Q: What does r2SCAN give for a cadmium substitutional on indium (Cd_{In}) (site 4 of 5) in orthorhombic In5GaP2Sb4 (Pmm2) (1 of 10 replaced) (remark: doubtful)?
A: The net μ_spin per cell is 0.112 μ_B and the maximum site-projected spin moment is 0.027 μ_B.

Task: estimate the PBEsol result for an antimony substitutional on iron (Sb_{Fe}) in βII-Li2FeSiO4 (1 of 4 replaced).
Answer: net μ_spin per cell 11 μ_B and maximum site-projected spin moment 3.117 μ_B

Q: What does EV93 give for an iridium substitutional on cadmium (Ir_{Cd}) in tetragonal Cu2CdSnTe4 (I-42m) (1 of 4 replaced) (remark: doubtful: the moment doesn't fit the electron count, so bands are partly filled on this k-mesh)?
A: The net μ_spin per cell is 0.652 μ_B and the maximum site-projected spin moment is 0.246 μ_B.

Q: What does PBEsol give for Ti substituting for Nb in Ba2LaNbO6 (R-3) (1 in 4)?
A: The net μ_spin per cell is 0.999 μ_B and the maximum site-projected spin moment is 0.114 μ_B.

Task: estimate the rVV10 result for Co substituting for Ru (site 4 of 9) in Ru9Ir5 (P3m1) (11.1% Co) (remark: doubtful).
Answer: net μ_spin per cell 1.422 μ_B

Q: What does PBEsol give for an arsenic substitutional on sulfur (As_{S}) (next to 1 In, 2 Mg and 1 Sc) in orthorhombic MgScInS4 (Imma) (1 of 16 replaced) (remark: doubtful)?
A: The net μ_spin per cell is 0.331 μ_B and the maximum site-projected spin moment is 0.128 μ_B.

Q: What does r2SCAN give for a niobium substitutional on selenium (Nb_{Se}) in monoclinic Li4SeO5 (C2/c) (1 of 4 replaced)?
A: The net μ_spin per cell is 1 μ_B and the maximum site-projected spin moment is 0.118 μ_B.

Q: What does PBEsol+D3(BJ) give for Bi substituting for Sn in a sheet of Sn2GeS2Se4 (25% Bi) (remark: doubtful)?
A: The net μ_spin per cell is 0.313 μ_B and the maximum site-projected spin moment is 0.051 μ_B.

Q: What does MS2 give for N substituting for O (site 4 of 5) in MgZn4O5 (R3m) (20% N) (remark: doubtful)?
A: The net μ_spin per cell is 0.477 μ_B and the maximum site-projected spin moment is 0.321 μ_B.

Task: estimate the revTPSS result for a neutral lutetium vacancy defect (Vac_{Lu}) in tetragonal LuSi2NbO8 (I-4) (60 atoms/cell).
Answer: net μ_spin per cell 3 μ_B and maximum site-projected spin moment 0.301 μ_B

Q: What does r2SCAN give for a neutral bromine vacancy defect (Vac_{Br}) in trigonal CsSrSbBr6 (P312) (27 atoms/cell)?
A: The net μ_spin per cell is 0.999 μ_B and the maximum site-projected spin moment is 0.354 μ_B.

Q: What does PBEsol give for a zinc substitutional on gold (Zn_{Au}) in tetragonal CrPd9Au2 (P4/mmm) (1 of 4 replaced) (remark: not the ground state; doubtful)?
A: The net μ_spin per cell is 5.735 μ_B.

Q: What does r²SCAN+D4 give for Se substituting for Br (site 2 of 2) in Fr5AuBr4 (Fmmm) (1 in 12)?
A: The net μ_spin per cell is 1 μ_B and the maximum site-projected spin moment is 0.869 μ_B.

Q: What does BEEF-vdW give for a selenium substitutional on chlorine (Se_{Cl}) (1-fold site) in tetragonal K4Ru2OCl10 (I4/mmm) (1 of 20 replaced)?
A: The net μ_spin per cell is 1 μ_B and the maximum site-projected spin moment is 0.788 μ_B.

Task: estimate the HSE06 result for a neutral yttrium vacancy defect (Vac_{Y}) (site 1 of 2) in monoclinic SrY2Te4 (P2/m) (28 atoms/cell) (remark: doubtful).
Answer: net μ_spin per cell 1 μ_B and maximum site-projected spin moment 0.137 μ_B

Q: What does r2SCAN give for a neutral sodium vacancy defect (Vac_{Na}) in tetragonal Na2AgCl3 (I4/mmm) (30 atoms/cell) (remark: doubtful)?
A: The net μ_spin per cell is 1.001 μ_B.

Task: estimate the TASK result for a neutral native hydrogen interstitial (H_{i}) in trigonal SrBeAsH (P3m1) (36 atoms/cell).
Answer: net μ_spin per cell 1 μ_B and maximum site-projected spin moment 0.096 μ_B

Task: estimate the PBEsol result for a neutral Zn vacancy (site 3 of 3) in Mg2CdZn3O6 (Pm) (24-atom cell).
Answer: net μ_spin per cell 1.958 μ_B and maximum site-projected spin moment 0.340 μ_B

Task: estimate the r2SCAN result for a germanium substitutional on arsenic (Ge_{As}) (site 1 of 2) in hexagonal Al3PAs2 (P63mc) (1 of 16 replaced) (remark: doubtful: the moment doesn't fit the electron count, so bands are partly filled on this k-mesh).
Answer: net μ_spin per cell 0.556 μ_B and maximum site-projected spin moment 0.127 μ_B

Q: What does vdW-DF2 give for a tantalum substitutional on tungsten (Ta_{W}) in tetragonal W4MoO12 (I4/mmm) (1 of 8 replaced) (remark: doubtful)?
A: The net μ_spin per cell is 2.07 μ_B.

Q: What does r2SCAN give for a tellurium substitutional on chlorine (Te_{Cl}) in trigonal Rb2KRhCl6 (P-3m1) (1 of 18 replaced)?
A: The net μ_spin per cell is 1 μ_B and the maximum site-projected spin moment is 0.423 μ_B.

Task: estimate the HSE06 result for a neutral iron vacancy defect (Vac_{Fe}) (site 3 of 3) in orthorhombic ZrFe12 (Immm) (26 atoms/cell).
Answer: net μ_spin per cell 61.22 μ_B and maximum site-projected spin moment 3.108 μ_B

Task: estimate the LDA result for a bismuth substitutional on selenium (Bi_{Se}) in tetragonal MnSe (P4/nmm) (1 of 16 replaced) (remark: doubtful).
Answer: net μ_spin per cell 0.268 μ_B and maximum site-projected spin moment 4.261 μ_B

Q: What does r²SCAN+rVV10 give for a sulfur substitutional on chlorine (S_{Cl}) in cubic K4MnCl6 (Im-3m) (1 of 18 replaced)?
A: The net μ_spin per cell is 14 μ_B and the maximum site-projected spin moment is 4.563 μ_B.

Q: What does PBEsol give for a copper substitutional on germanium (Cu_{Ge}) in L12 Fe3Ge (1 of 8 replaced) (remark: doubtful)?
A: The net μ_spin per cell is 52.32 μ_B.

Q: What does r²SCAN+rVV10 give for a Zn-for-B substitution (site 2 of 2) in SrB4O7 (Pmn21) (substituted fraction x = 1/16) (remark: doubtful: the cell isn't fully relaxed)?
A: The net μ_spin per cell is 1 μ_B and the maximum site-projected spin moment is 0.257 μ_B.

Q: What does SCAN give for a zinc substitutional on aluminum (Zn_{Al}) (site 1 of 4) in tetragonal Al7PSb6 (I-4m2) (1 of 14 replaced) (remark: doubtful)?
A: The net μ_spin per cell is 0.333 μ_B and the maximum site-projected spin moment is 0.039 μ_B.

Q: What does HSE06 give for a neutral Al interstitial in In3AlP2As2 (P3m1) (32-atom cell) (remark: doubtful)?
A: The net μ_spin per cell is 0.000 μ_B and the maximum site-projected spin moment is 0.000 μ_B.

Task: estimate the WC result for Cr substituting for Si in chalcopyrite MgSiAs2 (I-42d) (1 in 16).
Answer: net μ_spin per cell 2 μ_B and maximum site-projected spin moment 2.498 μ_B

Task: estimate the r²SCAN+D3(BJ) result for neutral antisite titanium on the zirconium sublattice (Ti_{Zr}) in trigonal Zr2TiVS8 (P-3m1) (36 atoms/cell).
Answer: net μ_spin per cell 3 μ_B

Q: What does WC give for a cadmium substitutional on indium (Cd_{In}) (6-fold site) in orthorhombic Ba2In2O5 (Pmm2) (dopant: Cd, 12.5%) (remark: doubtful)?
A: The net μ_spin per cell is 0.000 μ_B and the maximum site-projected spin moment is 0.000 μ_B.

Q: What does PBEsol+D3 give for a neutral potassium vacancy defect (Vac_{K}) (9-fold site) in hexagonal K6CdTe4 (P63mc) (44 atoms/cell) (remark: doubtful)?
A: The net μ_spin per cell is 0.493 μ_B and the maximum site-projected spin moment is 0.069 μ_B.